Simulation summary

We ran PBE+D3 on ordered Sn0.25Si0.25Ge0.5 (No. 42) (remark: doubtful: it includes the strain energy of another functional's geometry) and found that its ΔE_f is 0.18 eV atom⁻¹. When the neutral Si vacancy (site 3 of 3) in ordered Ge1.5Si1.5N4 (No. 6) (calculated in a cell of 28 atoms) is calculated with PBEsol, the average outward relaxation of the first-neighbor shell around the defect is 0.086 Å and the largest displacement of a host atom is 0.207 Å. We ran PBE on a Ga-for-Zn substitution (site 3 of 3) in ordered Cd0.25Zn0.75Se0.5Te0.5 (No. 6) (1 out of 12) and found that its calculated widest band gap in the vicinity of the Fermi level is 0.666 eV and its calculated electronic gap between occupied and empty levels is 0.000 eV. We ran PBEsol on Zr substituting for Sc (site 2 of 3) in Sc5AlN6 (P2/m) (1 in 10) and found that its lattice parameter a is 5.415 Å, its unit-cell edge length b is 3.125 Å, its lattice constant c is 7.649 Å, its doped-site bond distance d_avg, averaged over the 6 nearest neighbours is 2.229 Å and its per-atom volume change ΔV/V_0 is 0.340 %. When the neutral Al vacancy (site 2 of 5) in ordered AlP0.8As0.2 (No. 160) (70 atoms per supercell, pure elements as reference) is calculated with r²SCAN+rVV10 (remark: doubtful: it includes the strain energy of another functional's geometry), the defect formation enthalpy ΔH_f is 4.84 eV. When a (100)-oriented rutile GeO2 surface (No. 136) (thickness t = 4.4 Å) is calculated with HSE06@PBE, the ionization potential is 9.98 eV. When cubic Laves phase Ir2Y is calculated with PBE (remark: doubtful: the average over energy may be far from the value at the Fermi level itself, and can even change the other way), the electronic density of states near the Fermi level (within about 0.4 eV) is 0.719 states/eV per atom. When ReO3-type MoO3 (No. 221) is calculated with PBE (remark: doubtful), the electronic density of states near the Fermi level (within about 0.4 eV) is 0.195 states/eV per atom. When CdCl2-type MnCl2 is calculated with rev-vdW-DF2 (remark: not the ground state), the lattice parameter a is 3.661 Å, the lattice constant c is 17.39 Å, the volumetric mass density is 3.106 g/cm3, the mean NN distance is 2.530 Å and the average interlayer spacing is 5.795 Å. Measurements on it find a = 3.711 Å (hexagonal) and a density of 2.988 g/cm³ (scacchite, 298 K, X-ray diffraction). We ran PET-OMat-S+D3(BJ) (machine-learned potential) on a sheet of W2MoS5Se (Cm) (1 layer) and found that its ΔE_f is -0.82 eV atom⁻¹. We ran PBEsol+D3 on the (11-20) surface of Ga2AlPAs2 (P3m1) (5.9 Å film) and found that its ionization potential is 5.21 eV. When HfVO4 (Pc) is calculated with PBE (remark: without LO-TO splitting), the highest-frequency Γ mode without LO–TO splitting is 718 cm⁻¹.